| Formula | Space group | Case | Functional | Remark | Result | experimental value |
|---|---|---|---|---|---|---|
| fergusonite erbium orthoniobate | - | (010) surface | DFT-r2SCAN | - | surface formation energy 0.81 J/m² | - |
| AlGeTe | R-3m | - | DFT-r2SCAN | - | E_form of the lowest-energy stoichiometric antisite pair 1.14 eV | - |
| CaMn2Bi2 | No. 11 | (11-1) surface | r2SCAN+rVV10 | about 0.4 eV less on a face of like energy | semilocal EA 3.76 eV; ionisation potential from a semi-local functional 3.91 eV | - |
| SrIn2P2 | P63/mmc | (10-10) surface | DFT-r2SCAN | - | work function 3.24 eV | - |
| Li5Mn2Fe3O10 | C2/c | - | r2SCAN+U | - | maximum local magnetic moment 3.94 μB; magnetisation μ0M 0.00 T; energy gain of the FM state over the most stable alternative spin configuration -112 meV per magnetic atom | - |
| Ag2HgSiSe4 | No. 82 | (001) surface | DFT-r2SCAN | may be polar | surface formation energy 0.33 J/m² | - |
| AlB2-type tantalum diboride | No. 191 | In as a dilute alloying solute | DFT-r2SCAN | - | In solution enthalpy 4.04 eV; dissolution energy of indium at saturation 4.04 eV; In-induced volume change per dopant atom 4.7 Å3 | - |
| PbHfS3 | Pnma | - | r2SCAN+rVV10 | - | density ρ 6.81 g/cc; decomposition energy (negative if stable) -17 meV/atom; cohesive energy 5.17 eV/atom | density = 6.84 g/cm³ (orthorhombic, X-ray density) |
| Mg12Cd4Te15Se | No. 160 | (10-11) surface | DFT-r2SCAN | - | surface formation energy 0.36 J/m² | - |
| Cs3(O2)2 | No. 43 | - | r2SCAN+rVV10 | - | formation energy per atom -1.14 eV/atom | - |
| BaMg10Al2 | No. 69 | - | DFT-r2SCAN | - | density ρ 2.32 g/cc; decomposition energy (negative if stable) 13 meV/atom; cohesive energy 2.09 eV/atom; DOS at EF 0.40 per eV per atom | - |
| La5Si3 | No. 12 | (010) surface | DFT-r2SCAN | - | surface formation energy 0.90 J/m² | - |
| Hg11Cd12CoO24 | No. 12 | - | DFT-r2SCAN | - | formation energy per atom -0.86 eV/atom | - |
| SmCuPb | No. 186 | - | DFT-r2SCAN | - | density ρ 10.02 g/cc; DOS at EF 0.127 per eV per atom | - |
| ScTiO3 | No. 148 | - | r2SCAN+U | - | shear elastic modulus 58 GPa; tensile modulus 158 GPa | - |
| ilmenite-type MgSnO3 | R-3 | - | G0W0@r2SCAN (with r2SCAN's spin-orbit coupling added) | - | theoretical G₀W₀+SOC gap difference Eg(direct) − Eg(fundamental) 0.21 eV | - |
| Sc5Si3 | No. 193 | - | DFT-r2SCAN | - | magnetic moment per atom 0.00 μ_B/atom | - |
| cobalt dititanate (CoTi2O5) | No. 36 | - | r2SCAN+U | - | magnetic moment per atom 0.00 μ_B/atom | - |
| rock-salt SnTe | Fm-3m | no spin | HSEsol | - | theoretical smallest valence-to-conduction band separation at the same k-point 0.06 eV; density ρ 6.60 g/cc | SnTe (Fm-3m): density = 6.445 g/cm³ (single crystal, 300 K); SnTe (NaCl type, Fm-3m): band gap = 0.18 eV (300 K) |
| bismuth tetroxide (BiO2) | No. 15 | no spin | DFT-r2SCAN | - | formation energy per atom -1.09 eV/atom | - |
| TiGeO4 | No. 65 | - | DFT-HSE06 | - | formation energy per atom -2.43 eV/atom | - |
| pyrochlore neodymium zirconium oxide | - | - | DFT-r2SCAN | - | hole polaron level depth (ε_pol − E_VBM) 1.74 eV; EST (hole) 0.559 eV | - |
| Ca2MgCu2 | No. 15 | (110) surface | DFT-r2SCAN | - | surface formation energy 0.81 J/m² | - |
| HfTi2O6 | No. 60 | - | DFT-r2SCAN | - | compression modulus 174 GPa | - |
| Ho2AuZn16 | No. 160 | (01-12) surface | DFT-r2SCAN | - | surface formation energy 1.27 J/m² | - |
| Gd2Si | No. 140 | - | DFT-r2SCAN | - | maximum local magnetic moment 7.47 μB; magnetisation μ0M 2.46 T; Fermi-level spin polarization magnitude 1 %; energy gain of the FM state over the most stable alternative spin configuration 54 meV per magnetic atom | - |
| YCuTe2 | No. 156 | - | r2SCAN+rVV10 | - | magnetic moment per atom 0.00 μ_B/atom | - |
| Zn2SnSiP4 | I-4 | - | DFT-HSE06 | - | theoretical smallest valence-to-conduction band separation at the same k-point 2.14 eV; theoretical Eg (with SOC) 1.90 eV | - |
| chalcopyrite magnesium germanium diphosphide | - | - | DFT-r2SCAN | - | shear elastic modulus 35 GPa; tensile modulus 90 GPa | - |
| Mo2SeS3 | P63/mmc | - | r2SCAN+rVV10 | - | density ρ 5.42 g/cc; decomposition energy (negative if stable) 1 meV/atom; cohesive energy 4.92 eV/atom | - |
| La10Te19 | No. 86 | (001) surface | the study of adsorption in HSE06+D4 (starting from r2SCAN+rVV10's structures) | - | E_ads(O) from HSE06+D4 0.62 eV; E_ads(S) from HSE06+D4 -0.26 eV; difference in adsorption energies ΔE_ads(O) − ΔE_ads(S) from D4-corrected HSE06 0.877 eV | - |
| Cd3Te2Se | No. 9 | - | HSE06 with spin-orbit coupling | - | Rashba character of the spin texture around the conduction band minimum in HSE06 0.00 %; valence-band-edge valley splitting calculated with HSE06 0.000 meV; Eg^dir − Eg (HSE06+SOC) 0.00 eV | - |